LiTiIn4 [No. 47], wavelength: 300, thickness: 10 by r²SCAN -> chroma C* 1, share of sunlight that a flat surface absorbs 30 %, transmittance of daylight through a film 10 nm thick 14 %, width of the hyperbolic range of photon energy 0.00 eV, contrast of the reflectance between polarisations at 300 nm 11 points
PdIn [Pm-3m], wavelength: 800, thickness: 10 by GGA-PBEsol -> chroma C* 3, share of sunlight that a flat surface absorbs 32 %, share of daylight that a film 10 nm thick passes 41 %, width of the hyperbolic range of photon energy 0.00 eV
ZrTe3 (zirconium tritelluride) [No. 11], wavelength: 633, thickness: 10 by r²SCAN -> chroma C* 5, share of sunlight that a flat surface absorbs 56 %, share of daylight that a film 10 nm thick passes 48 %, width of the hyperbolic range of photon energy 0.36 eV
CaPd2In [No. 225], wavelength: 633, thickness: 10 by GGA-PBE -> chroma C* 12, share of sunlight that a flat surface absorbs 31 %, transmittance of daylight through a film 10 nm thick 50 %, width of the hyperbolic range of photon energy 0.00 eV, contrast of the reflectance between polarisations at 633 nm 0 points
Hf3Te2 [No. 139], wavelength: 633, thickness: 10 by r²SCAN+D4 -> chroma C* 4, share of sunlight that a flat surface absorbs 61 %, share of daylight that a film 10 nm thick passes 40 %, width of the hyperbolic range of photon energy 0.00 eV
CaIn4Sn3 [P4/mmm], wavelength: 532, thickness: 10 by GGA-PBE -> chroma C* 1, share of sunlight that a flat surface absorbs 16 %, transmittance of daylight through a film 10 nm thick 16 %, width of the hyperbolic range of photon energy 0.00 eV, contrast of the reflectance between polarisations at 532 nm 1 points
Zr3Al2C4 [R-3m], wavelength: 633, thickness: 10 by GGA-PBE -> chroma C* 11, share of sunlight that a flat surface absorbs 54 %, share of daylight that a film 10 nm thick passes 52 %, width of the hyperbolic range of photon energy 0.53 eV
Mo2IrB2 [No. 127], wavelength: 633, thickness: 10 by GGA-PBEsol -> chroma C* 2, share of sunlight that a flat surface absorbs 41 %, transmittance of daylight through a film 10 nm thick 14 %, width of the hyperbolic range of photon energy 0.00 eV, contrast of the reflectance between polarisations at 633 nm 13 points, mean absorption of a small sphere in water from 400 to 700 nm 7.8 μm² per μm³
Ba2Rh3Pd [No. 166], wavelength: 633, thickness: 10 by GGA-PBEsol -> chroma C* 8, share of sunlight that a flat surface absorbs 42 %, transmittance of daylight through a film 10 nm thick 29 %, width of the hyperbolic range of photon energy 0.00 eV, contrast of the reflectance between polarisations at 633 nm 0 points, mean absorption of a small sphere in water from 400 to 700 nm 16.0 μm² per μm³
IrGaSi [No. 216], wavelength: 532, thickness: 10 by GGA-PBEsol -> chroma C* 20, share of sunlight that a flat surface absorbs 31 %, transmittance of daylight through a film 10 nm thick 47 %, width of the hyperbolic range of photon energy 0.00 eV, contrast of the reflectance between polarisations at 532 nm 0 points
Pd3HgCd2 [No. 123], wavelength: 800, thickness: 10 by GGA-PBEsol -> chroma C* 4, share of sunlight that a flat surface absorbs 35 %, share of daylight that a film 10 nm thick passes 34 %, width of the hyperbolic range of photon energy 0.00 eV
LiSr2Mg3 [No. 194], wavelength: 300, thickness: 10 by GGA-PBE -> chroma C* 11, share of sunlight that a flat surface absorbs 23 %, share of daylight that a film 10 nm thick passes 55 %, width of the hyperbolic range of photon energy 0.00 eV
PtCu2Bi [No. 216], wavelength: 633, thickness: 10 by GGA-PBEsol -> chroma C* 4, share of sunlight that a flat surface absorbs 36 %, transmittance of daylight through a film 10 nm thick 18 %, width of the hyperbolic range of photon energy 0.00 eV, contrast of the reflectance between polarisations at 633 nm 0 points
Li3Sr2Al [No. 194], wavelength: 300, thickness: 10 by GGA-PBE -> chroma C* 2, share of sunlight that a flat surface absorbs 34 %, share of daylight that a film 10 nm thick passes 41 %, width of the hyperbolic range of photon energy 0.00 eV
SrPd [No. 221], wavelength: 633, thickness: 10 by GGA-PBE -> chroma C* 12, share of sunlight that a flat surface absorbs 41 %, share of daylight that a film 10 nm thick passes 39 %, width of the hyperbolic range of photon energy 0.00 eV
NiAs-type PtSb [P63/mmc], wavelength: 633, thickness: 10 by r²SCAN+rVV10 -> chroma C* 5, share of sunlight that a flat surface absorbs 29 %, transmittance of daylight through a film 10 nm thick 24 %, width of the hyperbolic range of photon energy 0.00 eV, contrast of the reflectance between polarisations at 633 nm 12 points
Pd5InAs [P4/mmm], wavelength: 633, thickness: 10 by r²SCAN -> chroma C* 6, share of sunlight that a flat surface absorbs 36 %, transmittance of daylight through a film 10 nm thick 20 %, width of the hyperbolic range of photon energy 0.00 eV, contrast of the reflectance between polarisations at 633 nm 4 points
Sc2AlSi2 [No. 71], wavelength: 633, thickness: 10 by GGA-PBEsol -> chroma C* 2, share of sunlight that a flat surface absorbs 46 %, transmittance of daylight through a film 10 nm thick 23 %, width of the hyperbolic range of photon energy 0.00 eV, contrast of the reflectance between polarisations at 633 nm 7 points, mean absorption of a small sphere in water from 400 to 700 nm 12.9 μm² per μm³
Y2Os3Be [No. 166], wavelength: 450, thickness: 10 by GGA-PBEsol -> chroma C* 4, share of sunlight that a flat surface absorbs 35 %, transmittance of daylight through a film 10 nm thick 20 %, width of the hyperbolic range of photon energy 0.00 eV, contrast of the reflectance between polarisations at 450 nm 10 points
Ca3Pd [No. 63], wavelength: 633, thickness: 10 by GGA-PBEsol -> chroma C* 17, share of sunlight that a flat surface absorbs 34 %, transmittance of daylight through a film 10 nm thick 52 %, width of the hyperbolic range of photon energy 0.00 eV, contrast of the reflectance between polarisations at 633 nm 7 points
MgZnGa [No. 129], wavelength: 633, thickness: 10 by GGA-PBEsol -> chroma C* 6, share of sunlight that a flat surface absorbs 29 %, share of daylight that a film 10 nm thick passes 7 %, width of the hyperbolic range of photon energy 0.00 eV
NiSbTe [No. 156], wavelength: 633, thickness: 10 by GGA-PBE -> chroma C* 6, share of sunlight that a flat surface absorbs 35 %, transmittance of daylight through a film 10 nm thick 21 %, width of the hyperbolic range of photon energy 0.00 eV, contrast of the reflectance between polarisations at 633 nm 4 points
CaTl5PbH [No. 129], wavelength: 633, thickness: 10 by r²SCAN+rVV10 -> chroma C* 2, share of sunlight that a flat surface absorbs 23 %, share of daylight that a film 10 nm thick passes 25 %, width of the hyperbolic range of photon energy 0.02 eV
Li2PtSn [No. 216], wavelength: 633, thickness: 10 by GGA-PBE -> chroma C* 42, share of sunlight that a flat surface absorbs 27 %, transmittance of daylight through a film 10 nm thick 68 %, width of the hyperbolic range of photon energy 0.00 eV, contrast of the reflectance between polarisations at 633 nm 0 points, mean absorption of a small sphere in water from 400 to 700 nm 42.6 μm² per μm³
ScNi2Al [Fm-3m], wavelength: 800, thickness: 10 by GGA-PBE -> chroma C* 0.00, share of sunlight that a flat surface absorbs 41 %, share of daylight that a film 10 nm thick passes 34 %, width of the hyperbolic range of photon energy 0.00 eV
Pt2In6Te [No. 139], wavelength: 800, thickness: 10 by GGA-PBE -> chroma C* 3, share of sunlight that a flat surface absorbs 32 %, share of daylight that a film 10 nm thick passes 23 %, width of the hyperbolic range of photon energy 0.00 eV
ThBeSiC2 [No. 156], wavelength: 633, thickness: 10 by r²SCAN -> chroma C* 8, share of sunlight that a flat surface absorbs 48 %, transmittance of daylight through a film 10 nm thick 33 %, width of the hyperbolic range of photon energy 0.53 eV, contrast of the reflectance between polarisations at 633 nm 12 points
PdSb2 [Fm-3m], wavelength: 633, thickness: 10 by GGA-PBEsol -> chroma C* 6, share of sunlight that a flat surface absorbs 30 %, transmittance of daylight through a film 10 nm thick 16 %, width of the hyperbolic range of photon energy 0.00 eV, contrast of the reflectance between polarisations at 633 nm 0 points, mean absorption of a small sphere in water from 400 to 700 nm 14.5 μm² per μm³
BaCuTe2 [No. 129], wavelength: 633, thickness: 10 by r²SCAN -> chroma C* 13, share of sunlight that a flat surface absorbs 53 %, transmittance of daylight through a film 10 nm thick 69 %, width of the hyperbolic range of photon energy 1.06 eV, contrast of the reflectance between polarisations at 633 nm 7 points
BaAcIn6 [No. 225], wavelength: 633, thickness: 10 by GGA-PBE -> chroma C* 4, share of sunlight that a flat surface absorbs 24 %, transmittance of daylight through a film 10 nm thick 31 %, width of the hyperbolic range of photon energy 0.00 eV, contrast of the reflectance between polarisations at 633 nm 0 points
CaAuZnP2 [P3m1], wavelength: 633, thickness: 10 by GGA-PBEsol -> chroma C* 3, share of sunlight that a flat surface absorbs 58 %, share of daylight that a film 10 nm thick passes 43 %, width of the hyperbolic range of photon energy 0.00 eV
Sr2TlN [No. 63], wavelength: 633, thickness: 10 by r²SCAN -> chroma C* 9, share of sunlight that a flat surface absorbs 54 %, share of daylight that a film 10 nm thick passes 49 %, width of the hyperbolic range of photon energy 1.51 eV